Calculated properties

| crystal | space group | case | method | V/N [Å3/atom] |
|---|---|---|---|---|
| Li2TaNbO6 | R-3 | -2% equibiaxial strain in (10-10) | PBE | 10.6 |